WMoAl10 (space group P312), Fe substituting for Al (site 5 of 5), 1 in 40 by DFT (PBE) → lattice constant a 4.899 Å, lattice constant c 8.883 Å, mean distance from the doped site to its 12 nearest neighbours 2.741 Å, change in volume per atom -0.543 %
Ge2Se3S (space group C2) by r2SCAN+D3(BJ) (remark: doubtful: it includes the strain energy of another functional's geometry) → energy of formation -0.3 eV/atom